DFT results

Q: What does r2SCAN give for WMoTi2Si8 [C222] (remark: doubtful: it includes the strain energy of another functional's geometry)?
A: The energy of mixing ΔE_mix (reference states: TiWSi4 and TiMoSi4, both in space group F222) is -0.157 meV atom⁻¹.